Calculated properties

r2SCAN + transition-state theory run on O vacancy in low-density a-InGaZnO4 (density 4.75 g/cm³), mean over samples (remark: a learned potential made the glass; not checked against measurements) finished: activation energy for defect diffusion (charge +2, 100–400 °C) = 1.52 eV
HISS + transition-state theory with r2SCAN prefactors run on interstitial H in amorphous In-Ga-Zn oxide (In:Ga:Zn = 3:2:1), mean over samples (remark: a learned potential made the glass; the activation energy is too high, to judge by measurements) finished: activation energy for defect diffusion (charge +1, 100–400 °C) = 1.30 eV
r2SCAN + transition-state theory run on H at an interstitial site in amorphous In-Ga oxide (In:Ga = 1:2 at. ratio), 180-atom sample no. 7 (remark: a learned potential made the glass; the activation energy is too high, to judge by measurements) finished: activation energy for defect diffusion (charge +1, 100–400 °C) = 1.23 eV, log10 D0 (cm²/s), q = +1, 100–400 °C = -2.1
HSE06 (relaxed in HSE06) + transition-state theory with r2SCAN prefactors run on O-vacancy defect in an a-Ga-Zn-O film composition of Ga:Zn = 1:5 (atomic), 150-atom sample no. 2 (remark: a learned potential made the glass; not checked against measurements) finished: activation energy for defect diffusion (charge +2, 100–400 °C) = 1.74 eV, log10 D0 (cm²/s), q = +2, 100–400 °C = -0.9